Q: What does MGGAC give for a (110) slab of La2PtAs [Cmcm, No. 63] (thickness t = 8.1 Å)?
A: The density of states within about 0.2 eV of the Fermi level is 0.672 states/eV per atom.

Task: estimate the PBEsol result for In-site Co in CuAu-ordered copper indium disulfide (1 out of 8) (remark: doubtful: the moment doesn't fit the electron count, so bands are partly filled on this k-mesh).
Answer: calculated gap between filled and empty levels 0.000 eV

Task: estimate the r2SCAN result for a slab cut parallel to the (100) plane of IrCu (approx. thickness: 11 Å, orientation: {111} (parent cubic basis), substitution: Al for outermost Cu).
Answer: work function 5.06 eV

Task: estimate the PBEsol result for a (001) slab of ordered W0.2Mo0.8Ge2 [Fmmm, No. 69] (thickness t = 11.7 Å).
Answer: surface energy 1.94 J/m²